Calculated properties

With rev-vdW-DF2, we obtain for the conversion of surface-bound AlH3Cl and MoO2Cl into surface-bound MoHO2Cl and AlH2Cl on Mo(110) (remark: this method puts whole depositions too far uphill; a bond is so stretched that an adsorbate may be little more than its pieces) a surface reaction energy ΔE, each adsorbate in its own cell of -0.31 eV.
Calculations on the reaction BCl2* → BCl* + Cl* on Ru(0001) with RPBE//rev-vdW-DF2 (remark: not checked against measurements) yield a surface reaction energy ΔE, each adsorbate in its own cell of -1.12 eV.